| Crystal | Space group | System | Method | Remark | Result | expt. |
|---|---|---|---|---|---|---|
| zinc-blende ZnS | F-43m | - | HSE06@PBE | - | calculated Eg^dir 3.153 eV | band gap 3.68 eV (cubic, 298 K) |
| tetragonal Ge1 Pd1 W1 | P4/nmm | - | PET-OMAD-S (machine-learned potential) | - | wavenumber of the lowest-lying optical phonon at the Brillouin zone centre (negative if imaginary) 74.46 cm⁻¹ | - |
| In2Cd3SnO8 | Cm | - | DFT (r2SCAN) | - | mean In-site bond distance (CN = 6) 2.261 Å | - |
| tetragonal Nb1 O6 Ru1 Sr2 | I4/m | +2.25% biaxial strain in the (001) plane | DFT (PBE) | - | a-axis length 5.773 Å; lattice parameter c 7.932 Å; ρ 5.844 g cm⁻³; mean nearest-neighbour (NN) spacing 2.146 Å; shortest Ru nearest-neighbour distance 1.999 Å; longest Ru–neighbour distance in the first coordination sphere 2.071 Å | - |
| trigonal Ge1 O8 Si2 W1 | P3 | - | DFT (PBE) | - | E_f -1.99 eV per atom | - |
| LaMnCu2 | P4/mmm | - | DFT (PBEsol) | not the ground state | density of electronic states g(E) within roughly 0.2 eV on either side of the Fermi level 0.706 states/eV per atom; ⟨vF⟩ 4.171 10⁵ m/s; spin polarization P close to the Fermi level -21.26 %; maximum local spin moment 3.590 μ_B | - |
| hexagonal CuSe (copper(II) selenide) | P63mc | - | DFT (LDA) | doubtful: it includes the strain energy of another functional's geometry | structural energy difference relative to the P63/mmc form 0.33 meV atom⁻¹ | - |
| Ti2CN | P4/mmm | - | rSCAN | - | calculated band-gap energy 0.00 eV | - |
| orthorhombic Ca1 Mn1 O4 Sn1 | Imma | +3% uniaxial strain along [100] | DFT (LDA) | doubtful | density of electronic states g(E) within roughly 0.4 eV on either side of the Fermi level 0.161 states/eV per atom; spin polarization P close to the Fermi level 58.55 % | - |
| CdZnTe2 | P3m1 | - | Stillinger-Weber (force field) | - | VRH shear modulus G 20.52 GPa; E_VRH 53.95 GPa; elastic constant C11 83.19 GPa; elastic constant C12 37.05 GPa; elastic constant C13 30.82 GPa; elastic constant C33 74.41 GPa | - |
| trigonal S3 Te1 V1 W1 | P3m1 | - | DFT (r2SCAN) | - | calculated band-gap energy 0.00 eV | - |
| cubic lead titanate | - | - | PW91 | doubtful | me* 0.71 m_e | - |